{"formula": "orthorhombic La₄Au₃Pb", "sg": "Pmm2", "xc": "r2SCAN", "density of states within about 0.2 eV of the Fermi level [states/eV per atom]": 0.918, "shear modulus (Hill average) [GPa]": 15.47, "Young's modulus (Hill average) [GPa]": 42.91, "Poisson's ratio (Hill average)": 0.387, "longitudinal speed of sound in a polycrystal [km/s]": 2.961, "transverse speed of sound in a polycrystal [km/s]": 1.272}
{"formula": "orthorhombic MgCdHg₂Se₄", "sg": "Pmm2", "xc": "B3LYP", "calculated band gap [eV]": 1.3}